formula, symmetry, case, theory, remark, result
Al3Sc, "Pm-3m, No. 221", 0.2 at% Al above stoichiometry, RPBE + transition-state theory with r2SCAN vibrations, the same calculation in r2SCAN missed its lab check on diffusion in compounds; a lower path may exist, "Arrhenius activation energy of the mass-transport diffusion coefficient of complete formula units (not a tracer coefficient) at 300 °C 3.15 eV; log10[D_f.u. (cm² s⁻¹)] for net mass transport of complete formula units, not tracer diffusion, at 100 °C -42.9; log10[D_f.u. (cm² s⁻¹)] for net mass transport of complete formula units, not tracer diffusion, at 300 °C -28.0; log10[D_f.u. (cm² s⁻¹)] for net mass transport of complete formula units, not tracer diffusion, at 400 °C -23.9"
HfAl, "Cmcm, No. 63", 0.2 at% Hf above stoichiometry, PBEsol + transition-state theory with r2SCAN vibrations, the same calculation in r2SCAN missed its lab check on diffusion in compounds; a lower path may exist, "E_a(D_f.u., ∥ c, 300 °C) for net transport of whole formula units, non-tracer 2.42 eV; log10 D_c of whole formula units (D_c in cm²/s, net transport along c, not tracer) at 100 °C -37.3; log10 D_c of whole formula units (D_c in cm²/s, net transport along c, not tracer) at 300 °C -25.6; log10 D_c of whole formula units (D_c in cm²/s, net transport along c, not tracer) at 400 °C -22.5"
ZrSi2, "Cmcm, No. 63", no deviation from stoichiometry, r2SCAN + transition-state theory with r2SCAN vibrations, this method missed its lab check on diffusion in compounds; a lower path may exist, "Arrhenius activation energy of the a-axis mass-transport diffusion coefficient of complete formula units (not a tracer coefficient) at 300 °C 4.74 eV; log10[D_f.u. (cm² s⁻¹)] for net mass transport, not tracer diffusion, at 100 °C, ∥ a -63.0; log10[D_f.u. (cm² s⁻¹)] for net mass transport, not tracer diffusion, at 300 °C, ∥ a -40.7; log10[D_f.u. (cm² s⁻¹)] for net mass transport, not tracer diffusion, at 400 °C, ∥ a -34.5; pre-exponential D_0 of the net-transport diffusivity of entire formula units in the a direction (not a tracer diffusivity) 8 cm²/s; activation volume ΔV* of the net-transport diffusion coefficient of complete formula units along a (not a tracer coefficient) 1.51 atomic volumes"
AuAl2, "Fm-3m, No. 225", no deviation from stoichiometry, PBEsol + transition-state theory with r2SCAN vibrations, the same calculation in r2SCAN missed its lab check on diffusion in compounds; a lower path may exist, "Arrhenius activation energy of the mass-transport diffusion coefficient of complete formula units (not a tracer coefficient) at 300 °C 2.62 eV; log10[D_f.u. (cm² s⁻¹)] for net mass transport of complete formula units, not tracer diffusion, at 100 °C -36.2; log10[D_f.u. (cm² s⁻¹)] for net mass transport of complete formula units, not tracer diffusion, at 300 °C -23.8; log10[D_f.u. (cm² s⁻¹)] for net mass transport of complete formula units, not tracer diffusion, at 400 °C -20.4"
TiSi2, "Fddd, No. 70", "at stoichiometry, cell setting with a < b < c", RPBE + transition-state theory with r2SCAN vibrations, the same calculation in r2SCAN missed its lab check on diffusion in compounds; leaves out a mechanism that could be faster; a lower path may exist, "Arrhenius activation energy of the a-axis mass-transport diffusion coefficient of complete formula units (not a tracer coefficient) at 300 °C 4.72 eV; log10[D_f.u. (cm² s⁻¹)] for net mass transport, not tracer diffusion, at 100 °C, ∥ a -62.5; log10[D_f.u. (cm² s⁻¹)] for net mass transport, not tracer diffusion, at 300 °C, ∥ a -40.4; log10[D_f.u. (cm² s⁻¹)] for net mass transport, not tracer diffusion, at 400 °C, ∥ a -34.2"
LaSi2, "I41/amd, No. 141", 0.2 at% Si above stoichiometry, r2SCAN + transition-state theory with r2SCAN vibrations, this method missed its lab check on diffusion in compounds; leaves out a mechanism that could be faster; a lower path may exist, "E_a(D_f.u., ∥ c, 300 °C) for net transport of whole formula units, non-tracer 2.97 eV; log10 D_c of whole formula units (D_c in cm²/s, net transport along c, not tracer) at 100 °C -41.2; log10 D_c of whole formula units (D_c in cm²/s, net transport along c, not tracer) at 300 °C -27.2; log10 D_c of whole formula units (D_c in cm²/s, net transport along c, not tracer) at 400 °C -23.3; c-axis Arrhenius prefactor of the net-transport diffusivity of formula units, non-tracer 0.09 cm²/s; pressure-derived activation volume V_a of the formula-unit mass-transport diffusivity (non-tracer), along [001] 1.51 atomic volumes"
Ru2Si, "Pnma, No. 62", 0.2 at% Si above stoichiometry, r2SCAN + transition-state theory with r2SCAN vibrations, this method missed its lab check on diffusion in compounds; a lower path may exist, "E_a(D_f.u., ∥ c, 300 °C) for net transport of whole formula units, non-tracer 2.87 eV; log10 D_c of whole formula units (D_c in cm²/s, net transport along c, not tracer) at 100 °C -41.1; log10 D_c of whole formula units (D_c in cm²/s, net transport along c, not tracer) at 300 °C -27.5; log10 D_c of whole formula units (D_c in cm²/s, net transport along c, not tracer) at 400 °C -23.8; c-axis Arrhenius prefactor of the net-transport diffusivity of formula units, non-tracer 0.005 cm²/s; pressure-derived activation volume V_a of the formula-unit mass-transport diffusivity (non-tracer), along [001] 0.94 atomic volumes"
Zr2Si, "I4/mcm, No. 140", 0.2 at% Si above stoichiometry, r2SCAN + transition-state theory with r2SCAN vibrations, this method missed its lab check on diffusion in compounds; a lower path may exist, "E_a(D_f.u., ∥ c, 300 °C) for net transport of whole formula units, non-tracer 3.95 eV; log10 D_c of whole formula units (D_c in cm²/s, net transport along c, not tracer) at 100 °C -57.2; log10 D_c of whole formula units (D_c in cm²/s, net transport along c, not tracer) at 300 °C -38.6; log10 D_c of whole formula units (D_c in cm²/s, net transport along c, not tracer) at 400 °C -33.4; c-axis Arrhenius prefactor of the net-transport diffusivity of formula units, non-tracer 0.0002 cm²/s; pressure-derived activation volume V_a of the formula-unit mass-transport diffusivity (non-tracer), along [001] 0.98 atomic volumes"
CaSi2, R-3m, stoichiometric crystal, PBEsol + transition-state theory with r2SCAN vibrations, the same calculation in r2SCAN missed its lab check on diffusion in compounds; a lower path may exist, "E_a(D_f.u., ∥ c, 300 °C) for net transport of whole formula units, non-tracer 5.38 eV; log10 D_c of whole formula units (D_c in cm²/s, net transport along c, not tracer) at 100 °C -69.4; log10 D_c of whole formula units (D_c in cm²/s, net transport along c, not tracer) at 300 °C -44.0; log10 D_c of whole formula units (D_c in cm²/s, net transport along c, not tracer) at 400 °C -37.0"
Al5Mo, "R-3c, No. 167", no deviation from stoichiometry, PBEsol + transition-state theory with r2SCAN vibrations, the same calculation in r2SCAN missed its lab check on diffusion in compounds; a lower path may exist, "E_a(D_f.u., ∥ c, 300 °C) for net transport of whole formula units, non-tracer 5.23 eV; log10 D_c of whole formula units (D_c in cm²/s, net transport along c, not tracer) at 100 °C -68.0; log10 D_c of whole formula units (D_c in cm²/s, net transport along c, not tracer) at 300 °C -43.3; log10 D_c of whole formula units (D_c in cm²/s, net transport along c, not tracer) at 400 °C -36.5"
RhAl, Pm-3m, 0.2 at.% excess Rh, RPBE + transition-state theory with r2SCAN vibrations, the same calculation in r2SCAN missed its lab check on diffusion in compounds; a lower path may exist, "Arrhenius activation energy of the mass-transport diffusion coefficient of complete formula units (not a tracer coefficient) at 300 °C 2.78 eV; log10[D_f.u. (cm² s⁻¹)] for net mass transport of complete formula units, not tracer diffusion, at 100 °C -40.1; log10[D_f.u. (cm² s⁻¹)] for net mass transport of complete formula units, not tracer diffusion, at 300 °C -27.0; log10[D_f.u. (cm² s⁻¹)] for net mass transport of complete formula units, not tracer diffusion, at 400 °C -23.3"
Ni2Al3, "P-3m1, No. 164", 0.2 at% Ni above stoichiometry, r2SCAN + transition-state theory with r2SCAN vibrations, this method missed its lab check on diffusion in compounds; leaves out a mechanism that could be faster; a lower path may exist, "in-plane (basal) diffusion activation energy Q at 300 °C for net transport of entire formula units (not tracer diffusion) 3.36 eV; base-10 logarithm of the in-plane (basal) formula-unit diffusion coefficient for net, non-tracer transport, in cm²/s, at 100 °C -47.5; base-10 logarithm of the in-plane (basal) formula-unit diffusion coefficient for net, non-tracer transport, in cm²/s, at 300 °C -31.7; base-10 logarithm of the in-plane (basal) formula-unit diffusion coefficient for net, non-tracer transport, in cm²/s, at 400 °C -27.3; pre-exponential factor of the net-transport (non-tracer) diffusion coefficient of whole formula units in the basal plane 0.007 cm²/s; diffusional activation volume, net transport of stoichiometric formula units rather than tracer, in-plane (basal) 1.39 atomic volumes"
Cu3Al, "Pmmn, No. 59", "Al content 0.2 at.% above stoichiometry, b axis longer than a", PBEsol + transition-state theory with r2SCAN vibrations, the same calculation in r2SCAN missed its lab check on diffusion in compounds; leaves out a mechanism that could be faster; a lower path may exist, "E_a(D_f.u., ∥ c, 300 °C) for net transport of whole formula units, non-tracer 1.83 eV; log10 D_c of whole formula units (D_c in cm²/s, net transport along c, not tracer) at 100 °C -28.4; log10 D_c of whole formula units (D_c in cm²/s, net transport along c, not tracer) at 300 °C -19.8; log10 D_c of whole formula units (D_c in cm²/s, net transport along c, not tracer) at 400 °C -17.4"
CoSi2, Fm-3m, 0.2 at.% excess Si, r2SCAN + transition-state theory with r2SCAN vibrations, this method missed its lab check on diffusion in compounds; a lower path may exist, "Arrhenius activation energy of the mass-transport diffusion coefficient of complete formula units (not a tracer coefficient) at 300 °C 3.05 eV; formula-unit diffusion activation volume for net mass transport, not tracer diffusion 0.82 atomic volumes"
Al2Ti, "Cmmm, No. 65", "stoichiometric, a < b", r2SCAN + transition-state theory with r2SCAN vibrations, this method missed its lab check on diffusion in compounds; uses lower magnetic states in which it wasn't relaxed; a lower path may exist, "E_a(D_f.u., ∥ c, 300 °C) for net transport of whole formula units, non-tracer 4.21 eV; log10 D_c of whole formula units (D_c in cm²/s, net transport along c, not tracer) at 100 °C -56.5; log10 D_c of whole formula units (D_c in cm²/s, net transport along c, not tracer) at 300 °C -36.7; log10 D_c of whole formula units (D_c in cm²/s, net transport along c, not tracer) at 400 °C -31.2; c-axis Arrhenius prefactor of the net-transport diffusivity of formula units, non-tracer 2 cm²/s; pressure-derived activation volume V_a of the formula-unit mass-transport diffusivity (non-tracer), along [001] 1.06 atomic volumes"
OsAl, "Pm-3m, No. 221", no deviation from stoichiometry, RPBE + transition-state theory with r2SCAN vibrations, the same calculation in r2SCAN missed its lab check on diffusion in compounds; uses lower magnetic states in which it wasn't relaxed; a lower path may exist, "Arrhenius activation energy of the mass-transport diffusion coefficient of complete formula units (not a tracer coefficient) at 300 °C 4.85 eV; log10[D_f.u. (cm² s⁻¹)] for net mass transport of complete formula units, not tracer diffusion, at 100 °C -63.6; log10[D_f.u. (cm² s⁻¹)] for net mass transport of complete formula units, not tracer diffusion, at 300 °C -40.8; log10[D_f.u. (cm² s⁻¹)] for net mass transport of complete formula units, not tracer diffusion, at 400 °C -34.5"
Al8Mo3, "C2/m, No. 12", "0.2 at.% Mo-rich, unit cell with β = 101°", PBEsol + transition-state theory with r2SCAN vibrations, the same calculation in r2SCAN missed its lab check on diffusion in compounds; a lower path may exist, "activation energy for net-transport (non-tracer) diffusion of whole formula units along the b axis at 300 °C 2.27 eV; lg(D_∥b/(cm²/s)) for net, non-tracer transport of complete formula units, T = 100 °C -35.4; lg(D_∥b/(cm²/s)) for net, non-tracer transport of complete formula units, T = 300 °C -24.7; lg(D_∥b/(cm²/s)) for net, non-tracer transport of complete formula units, T = 400 °C -21.7"
PdSi, "Pnma, No. 62", 0.2 at% Pd above stoichiometry, r2SCAN + transition-state theory with r2SCAN vibrations, this method missed its lab check on diffusion in compounds; a lower path may exist, "E_a(D_f.u., ∥ c, 300 °C) for net transport of whole formula units, non-tracer 1.28 eV; log10 D_c of whole formula units (D_c in cm²/s, net transport along c, not tracer) at 100 °C -23.1; log10 D_c of whole formula units (D_c in cm²/s, net transport along c, not tracer) at 300 °C -17.1; log10 D_c of whole formula units (D_c in cm²/s, net transport along c, not tracer) at 400 °C -15.4; c-axis Arrhenius prefactor of the net-transport diffusivity of formula units, non-tracer 2e-06 cm²/s; pressure-derived activation volume V_a of the formula-unit mass-transport diffusivity (non-tracer), along [001] -0.59 atomic volumes"
Al2La, "Fd-3m, No. 227", no deviation from stoichiometry, r2SCAN + transition-state theory with r2SCAN vibrations, this method missed its lab check on diffusion in compounds; a lower path may exist, "Arrhenius activation energy of the mass-transport diffusion coefficient of complete formula units (not a tracer coefficient) at 300 °C 2.30 eV; log10[D_f.u. (cm² s⁻¹)] for net mass transport of complete formula units, not tracer diffusion, at 100 °C -32.8; log10[D_f.u. (cm² s⁻¹)] for net mass transport of complete formula units, not tracer diffusion, at 300 °C -21.9; log10[D_f.u. (cm² s⁻¹)] for net mass transport of complete formula units, not tracer diffusion, at 400 °C -18.9; D_0(formula unit), net transport, not tracer 0.02 cm²/s; formula-unit diffusion activation volume for net mass transport, not tracer diffusion 0.96 atomic volumes"
Al3V, "I4/mmm, No. 139", "stoichiometric, D0_22 structure", RPBE + transition-state theory with r2SCAN vibrations, the same calculation in r2SCAN missed its lab check on diffusion in compounds; uses lower magnetic states in which it wasn't relaxed; a lower path may exist, "E_a(D_f.u., ∥ c, 300 °C) for net transport of whole formula units, non-tracer 3.77 eV; log10 D_c of whole formula units (D_c in cm²/s, net transport along c, not tracer) at 100 °C -49.9; log10 D_c of whole formula units (D_c in cm²/s, net transport along c, not tracer) at 300 °C -32.1; log10 D_c of whole formula units (D_c in cm²/s, net transport along c, not tracer) at 400 °C -27.2"
Cu2Al3, P-3m1, 0.2 at.% excess Cu, r2SCAN + transition-state theory with r2SCAN vibrations, this method missed its lab check on diffusion in compounds; a lower path may exist, "E_a(D_f.u., ∥ c, 300 °C) for net transport of whole formula units, non-tracer 1.52 eV; log10 D_c of whole formula units (D_c in cm²/s, net transport along c, not tracer) at 100 °C -21.5; log10 D_c of whole formula units (D_c in cm²/s, net transport along c, not tracer) at 300 °C -14.7; log10 D_c of whole formula units (D_c in cm²/s, net transport along c, not tracer) at 400 °C -12.8; c-axis Arrhenius prefactor of the net-transport diffusivity of formula units, non-tracer 0.04 cm²/s; pressure-derived activation volume V_a of the formula-unit mass-transport diffusivity (non-tracer), along [001] 1.12 atomic volumes"
Ti5Si3, "P63/mcm, No. 193", 0.2 at% Si above stoichiometry, RPBE + transition-state theory with r2SCAN vibrations, the same calculation in r2SCAN missed its lab check on diffusion in compounds; a lower path may exist, "in-plane (basal) diffusion activation energy Q at 300 °C for net transport of entire formula units (not tracer diffusion) 4.51 eV; base-10 logarithm of the in-plane (basal) formula-unit diffusion coefficient for net, non-tracer transport, in cm²/s, at 100 °C -62.0; base-10 logarithm of the in-plane (basal) formula-unit diffusion coefficient for net, non-tracer transport, in cm²/s, at 300 °C -40.7; base-10 logarithm of the in-plane (basal) formula-unit diffusion coefficient for net, non-tracer transport, in cm²/s, at 400 °C -34.8"
Ru2Al3, "I4/mmm, No. 139", no deviation from stoichiometry, r2SCAN + transition-state theory with r2SCAN vibrations, this method missed its lab check on diffusion in compounds; uses lower magnetic states in which it wasn't relaxed; a lower path may exist, "in-plane (basal) diffusion activation energy Q at 300 °C for net transport of entire formula units (not tracer diffusion) 4.72 eV; base-10 logarithm of the in-plane (basal) formula-unit diffusion coefficient for net, non-tracer transport, in cm²/s, at 100 °C -64.8; base-10 logarithm of the in-plane (basal) formula-unit diffusion coefficient for net, non-tracer transport, in cm²/s, at 300 °C -42.6; base-10 logarithm of the in-plane (basal) formula-unit diffusion coefficient for net, non-tracer transport, in cm²/s, at 400 °C -36.4; pre-exponential factor of the net-transport (non-tracer) diffusion coefficient of whole formula units in the basal plane 0.08 cm²/s; diffusional activation volume, net transport of stoichiometric formula units rather than tracer, in-plane (basal) 0.91 atomic volumes"
TiSi, "Pnma, No. 62", 0.2 at% Ti above stoichiometry, RPBE + transition-state theory with r2SCAN vibrations, the same calculation in r2SCAN missed its lab check on diffusion in compounds; leaves out a mechanism that could be faster; a lower path may exist, "Arrhenius activation energy of the a-axis mass-transport diffusion coefficient of complete formula units (not a tracer coefficient) at 300 °C 3.21 eV; log10[D_f.u. (cm² s⁻¹)] for net mass transport, not tracer diffusion, at 100 °C, ∥ a -45.3; log10[D_f.u. (cm² s⁻¹)] for net mass transport, not tracer diffusion, at 300 °C, ∥ a -30.2; log10[D_f.u. (cm² s⁻¹)] for net mass transport, not tracer diffusion, at 400 °C, ∥ a -26.0"
CuAl, "C2/m, No. 12", "stoichiometric, monoclinic cell with β = 125°", RPBE + transition-state theory with r2SCAN vibrations, the same calculation in r2SCAN missed its lab check on diffusion in compounds; leaves out a mechanism that could be faster; a lower path may exist, "Arrhenius activation energy of the a-axis mass-transport diffusion coefficient of complete formula units (not a tracer coefficient) at 300 °C 1.62 eV; log10[D_f.u. (cm² s⁻¹)] for net mass transport, not tracer diffusion, at 100 °C, ∥ a -22.5; log10[D_f.u. (cm² s⁻¹)] for net mass transport, not tracer diffusion, at 300 °C, ∥ a -14.8; log10[D_f.u. (cm² s⁻¹)] for net mass transport, not tracer diffusion, at 400 °C, ∥ a -12.7"
HfSi, Pnma, 0.2 at.% excess Hf, r2SCAN + transition-state theory with r2SCAN vibrations, this method missed its lab check on diffusion in compounds; a lower path may exist, "activation energy for net-transport (non-tracer) diffusion of whole formula units along the b axis at 300 °C 1.93 eV; lg(D_∥b/(cm²/s)) for net, non-tracer transport of complete formula units, T = 100 °C -31.6; lg(D_∥b/(cm²/s)) for net, non-tracer transport of complete formula units, T = 300 °C -22.4; lg(D_∥b/(cm²/s)) for net, non-tracer transport of complete formula units, T = 400 °C -19.9; frequency factor of the diffusion coefficient for net transport of entire formula units in the b direction (not tracer diffusion) 3e-06 cm²/s; ΔV* of the net-transport diffusivity of whole formula units (not tracer), along b 0.23 atomic volumes"
Zr4Al3, P6/mmm, 0.2 at.% excess Zr, RPBE + transition-state theory with r2SCAN vibrations, the same calculation in r2SCAN missed its lab check on diffusion in compounds; leaves out a mechanism that could be faster; a lower path may exist, "E_a(D_f.u., ∥ c, 300 °C) for net transport of whole formula units, non-tracer 5.78 eV; log10 D_c of whole formula units (D_c in cm²/s, net transport along c, not tracer) at 100 °C -73.7; log10 D_c of whole formula units (D_c in cm²/s, net transport along c, not tracer) at 300 °C -46.5; log10 D_c of whole formula units (D_c in cm²/s, net transport along c, not tracer) at 400 °C -38.9"
Ni5Al3, "Cmmm, No. 65", "Ni content 0.2 at.% above stoichiometry, b axis longer than a", r2SCAN + transition-state theory with r2SCAN vibrations, this method missed its lab check on diffusion in compounds; a lower path may exist, "activation energy for net-transport (non-tracer) diffusion of whole formula units along the b axis at 300 °C 3.41 eV; lg(D_∥b/(cm²/s)) for net, non-tracer transport of complete formula units, T = 100 °C -46.7; lg(D_∥b/(cm²/s)) for net, non-tracer transport of complete formula units, T = 300 °C -30.7; lg(D_∥b/(cm²/s)) for net, non-tracer transport of complete formula units, T = 400 °C -26.3; frequency factor of the diffusion coefficient for net transport of entire formula units in the b direction (not tracer diffusion) 0.2 cm²/s; ΔV* of the net-transport diffusivity of whole formula units (not tracer), along b 0.80 atomic volumes"
Pd2Si, P-62m, 0.2 at.% excess Pd, RPBE + transition-state theory with r2SCAN vibrations, "the same calculation in r2SCAN missed its lab check on diffusion in compounds; a lower path may exist; may not be converged with the cell's size; the crystal distorts easily, so it may depend on the cell", in-plane (basal) diffusion activation energy Q at 300 °C for net transport of entire formula units (not tracer diffusion) 1.95 eV
Pt2Si, "I4/mmm, No. 139", no deviation from stoichiometry, RPBE + transition-state theory with r2SCAN vibrations, the same calculation in r2SCAN missed its lab check on diffusion in compounds; a lower path may exist, "E_a(D_f.u., ∥ c, 300 °C) for net transport of whole formula units, non-tracer 3.34 eV; log10 D_c of whole formula units (D_c in cm²/s, net transport along c, not tracer) at 100 °C -45.3; log10 D_c of whole formula units (D_c in cm²/s, net transport along c, not tracer) at 300 °C -29.6; log10 D_c of whole formula units (D_c in cm²/s, net transport along c, not tracer) at 400 °C -25.2"
Al3Ti, "I4/mmm, No. 139", "D0_22 structure, 0.2 at.% excess Ti", r2SCAN + transition-state theory with r2SCAN vibrations, this method missed its lab check on diffusion in compounds; uses lower magnetic states in which it wasn't relaxed; a lower path may exist, "E_a(D_f.u., ∥ c, 300 °C) for net transport of whole formula units, non-tracer 3.67 eV; log10 D_c of whole formula units (D_c in cm²/s, net transport along c, not tracer) at 100 °C -51.3; log10 D_c of whole formula units (D_c in cm²/s, net transport along c, not tracer) at 300 °C -34.0; log10 D_c of whole formula units (D_c in cm²/s, net transport along c, not tracer) at 400 °C -29.2; c-axis Arrhenius prefactor of the net-transport diffusivity of formula units, non-tracer 0.02 cm²/s; pressure-derived activation volume V_a of the formula-unit mass-transport diffusivity (non-tracer), along [001] 1.07 atomic volumes"
NiSi, "Pnma, No. 62", no deviation from stoichiometry, RPBE + transition-state theory with r2SCAN vibrations, the same calculation in r2SCAN missed its lab check on diffusion in compounds; a lower path may exist, "activation energy for net-transport (non-tracer) diffusion of whole formula units along the b axis at 300 °C 3.01 eV; lg(D_∥b/(cm²/s)) for net, non-tracer transport of complete formula units, T = 100 °C -39.9; lg(D_∥b/(cm²/s)) for net, non-tracer transport of complete formula units, T = 300 °C -25.8; lg(D_∥b/(cm²/s)) for net, non-tracer transport of complete formula units, T = 400 °C -21.8"